Computed values

## SrGdCuSe$_2$S (Cmcm)
HSE06 results
theoretical direct gap E$_g$^dir: 2.28 eV